Computed values

compound & case & theory & net spin on all the Ge atoms [electrons] & net spin on all the Ir atoms [electrons] & net spin on all the Si atoms [electrons] \\
\hline
zinc-blende SiGe & iridium-on-silicon substitution (Ir$_{\mathrm{Si}}$), chemically ordered alloy, defect charge 0, spin state S = 1/2, approximate point group C3v & HSE06 & 0.42 & 0.31 & 0.26 \\